{"formula": "monoclinic HfO2", "sg": "P2_1/c", "case": "S dopant on an O site complexed with a Si dopant on a Hf site, charge -1, spin 1/2, on the O site with 4 Hf at a mean 2.20 Å, about C1 symmetry, nucleus: O with 3 Hf at 2.04 to 2.18 Å, 4.84 Å from the atom with the most spin", "xc": "HSE", "remark": "this charge is never the stable one", "¹⁷O isotropic hyperfine coupling constant [MHz]": -10.5, "uniaxial hyperfine constant b of the oxygen-17 nucleus (A∥ = a + 2b) [MHz]": -2.60, "¹⁷O quadrupole coupling constant [MHz]": 1.06, "EFG asymmetry (V_xx − V_yy)/V_zz": 0.59, "spin-up minus spin-down electron count in the atom's Voronoi cell [electrons]": 0.026, "site-projected net spin of s character (PAW sphere) [electrons]": 0.001}
{"formula": "rutile GeO2", "sg": "P4_2/mnm", "case": "As dopant on a Ge site complexed with a F dopant on an O site, charge +1, spin 1/2, about Cs symmetry, nucleus: O with 2 Ge at 1.86 to 1.94 Å and 1 As at 1.94 Å, 1.94 Å from the atom with the most spin", "xc": "PBEsol on HSE06 geometries", "remark": "this charge is never the stable one", "¹⁷O isotropic hyperfine coupling constant [MHz]": -105, "uniaxial hyperfine constant b of the oxygen-17 nucleus (A∥ = a + 2b) [MHz]": -18.5, "¹⁷O quadrupole coupling constant [MHz]": 8.76, "spin-up minus spin-down electron count in the atom's Voronoi cell [electrons]": 0.118}
{"formula": "B1 MgO", "case": "Re dopant on a Mg site, charge +1, spin 1, about D4h symmetry, nucleus: O with 6 Mg at 2.07 to 2.12 Å, 4.69 Å from the atom with the most spin, mean of 16 alike", "xc": "r2SCAN on HSE06 geometries", "remark": "in a test radical the isotropic part was over 25% off the all-electron value", "¹⁷O isotropic hyperfine coupling constant [MHz]": -0.38, "uniaxial hyperfine constant b of the oxygen-17 nucleus (A∥ = a + 2b) [MHz]": -0.17}
{"formula": "α-Al2O3", "case": "La dopant on an Al site complexed with an O interstitial, charge -1, spin 1/2, about C1 symmetry, nucleus: O with 3 Al at 1.80 to 1.99 Å and 1 O at 1.87 Å, part of the defect, 1.87 Å from the atom with the most spin", "xc": "PBEsol on HSE06 geometries", "remark": "this charge is never the stable one", "¹⁷O isotropic hyperfine coupling constant [MHz]": -49.5, "uniaxial hyperfine constant b of the oxygen-17 nucleus (A∥ = a + 2b) [MHz]": -72.0, "¹⁷O quadrupole coupling constant [MHz]": -4.22, "spin-up minus spin-down electron count in the atom's Voronoi cell [electrons]": 0.420}
{"formula": "bixbyite Y2O3", "case": "Al dopant on an Y site complexed with a Zr dopant on an Y site, charge 0, spin 1/2, on the Y site with 6 O at a mean 2.28 Å and the Y site with 6 O at a mean 2.28 Å, about C1 symmetry, nucleus: O with 4 Y at 2.23 to 2.29 Å, 2.27 Å from the atom with the most spin", "xc": "HSE", "¹⁷O isotropic hyperfine coupling constant [MHz]": -14.8, "uniaxial hyperfine constant b of the oxygen-17 nucleus (A∥ = a + 2b) [MHz]": -3.52, "¹⁷O quadrupole coupling constant [MHz]": -0.79, "EFG asymmetry (V_xx − V_yy)/V_zz": 0.58, "spin-up minus spin-down electron count in the atom's Voronoi cell [electrons]": 0.065, "site-projected net spin of s character (PAW sphere) [electrons]": 0.002}
{"formula": "monoclinic ZrO2", "sg": "P21/c", "case": "Nb on Zr's site next to Sr on Zr's site, charge 0, spin 1/2, about C1 symmetry, nucleus: O with 1 O at 2.09 Å and 4 Zr at 2.21 to 2.48 Å, 2.09 Å from the atom with the most spin", "xc": "PBEsol on HSE06 geometries", "remark": "this charge is never the stable one", "¹⁷O isotropic hyperfine coupling constant [MHz]": -57.2, "uniaxial hyperfine constant b of the oxygen-17 nucleus (A∥ = a + 2b) [MHz]": -64.2, "¹⁷O quadrupole coupling constant [MHz]": -5.88, "spin-up minus spin-down electron count in the atom's Voronoi cell [electrons]": 0.410}
{"formula": "HfZrO4", "sg": "Pc", "case": "La on Hf's site next to Si on Hf's site, polar orthorhombic phase, Hf and Zr in alternate (001) planes, charge 0, spin 1/2, about C1 symmetry, nucleus: O with 1 O at 2.09 Å, 1 Hf at 2.14 Å and 2 Zr at 2.17 to 2.26 Å, with the most spin", "xc": "PBEsol on HSE06 geometries", "remark": "a lower, rearranged state exists", "¹⁷O isotropic hyperfine coupling constant [MHz]": -48.8, "uniaxial hyperfine constant b of the oxygen-17 nucleus (A∥ = a + 2b) [MHz]": -80.4, "¹⁷O quadrupole coupling constant [MHz]": -7.92, "spin-up minus spin-down electron count in the atom's Voronoi cell [electrons]": 0.517}
{"formula": "rutile TiO2", "sg": "P4_2/mnm", "case": "Co dopant on a Ti site, charge -1, spin 2, about D2h symmetry, nucleus: O with 3 Ti at 1.94 to 1.99 Å, 4.5 Å from the atom with the most spin, mean of 2 alike", "xc": "r2SCAN on HSE06 geometries", "remark": "the ground state is unsure; in a test radical the isotropic part was over 25% off the all-electron value", "¹⁷O isotropic hyperfine coupling constant [MHz]": -0.53, "uniaxial hyperfine constant b of the oxygen-17 nucleus (A∥ = a + 2b) [MHz]": -0.25}